First-principles data

crystal & space group & case & theory & remark & result & observed \\
\hline
Sc₂GaN₃ & Immm & - & PET-OMat-S (machine-learned potential) & - & heat of formation -1.3 eV atom⁻¹ & - \\
ZrSeTe & - & 2D sheet, two stacked monolayers, same orientation, tellurium over hollow sites & PBE+D3(BJ) & - & lattice constant a 3.749 Å; mean distance to the closest neighbouring atom 2.761 Å; thickness between the outermost atoms 10.13 Å; spacing d between monolayer centers in the bilayer 6.582 Å & - \\
LaSiGe & P2/c & 2/2 superlattice & DFT (PBE) & - & density of electronic states g(E) within roughly 0.4 eV on either side of the Fermi level 0.506 states/eV per atom & - \\
2H delafossite CuInO₂ & - & - & GW (G0W0 from PBEsol) & - & computed band gap 1.3 eV & - \\
BInP₂ & P4̄m2 & - & PET-MAD-S 1.6 (machine-learned potential) & - & G_VRH 58.20 GPa; E_Hill 146.7 GPa; elastic modulus C11 176.2 GPa; elastic modulus C12 45.27 GPa; elastic modulus C13 69.02 GPa; elastic modulus C33 205.8 GPa & - \\
Sb₂Te₃ & - & 2D sheet, bilayer, 0° twist, Te atop Te & PBE+D3 & - & computed band gap 0.6 eV & - \\
Ga₂AlAs₂Sb & Imm2 & - & DFT (PBE) & doubtful: the gap is so narrow that the bands may be inverted & electron effective mass m* 0.02 mₑ & - \\
NbW & P4/nmm & 4/4 superlattice & DFT (PBE) & - & density of electronic states g(E) within roughly 0.4 eV on either side of the Fermi level 0.687 states/eV per atom & - \\
WO₃ & Pm3̄m & - & revPBE & doubtful & electron effective mass m* 0.23 mₑ & WO3 (P21/c): electron mass = 0.9 m_e (298 K, approximate value) \\
Cs₂Na₂TeS & P4mm & 1/1 superlattice & DFT (PBE) & - & average high-frequency dielectric constant 4.140; n_avg (long-wavelength limit, mean over directions) 2.035; birefringence (n_e − n_o) -0.020 & - \\
CaCdCl₄ & C2/m & - & PBE+D3(BJ) & - & ρ_calc 3.131 g/cc; mean distance to the closest neighbouring atom 2.670 Å; lattice constant a 11.71 Å; length of lattice vector b 3.971 Å; unit-cell parameter c 6.845 Å; cell angle beta (conventional cell) 101.3 ° & - \\
VCo2Sn & Fm-3m & - & rSCAN & - & magnetic moment per atom 0.8 Bohr magnetons per atom & saturation moment per atom = 0.3 μB (L2_1) \\